Computed values

ωB97X-D3(BJ) gives the encounter complex in the gas-phase protolytic reaction of W(NH₂)₃Br₂ with NH₃ yielding W(NH₂)₄Br and HBr (spin doublet) a scissile W–Br bond distance of 2.51 Å, a W-Br Mayer bond order (bond broken by the reaction) of 0.89, a scissile H–N bond distance of 1.02 Å, a H-N Mayer bond order (bond broken by the reaction) of 0.95, a W-N bond distance (bond that forms during the reaction) of 2.35 Å and a MBO of the W–N bond that forms in the reaction of 0.39.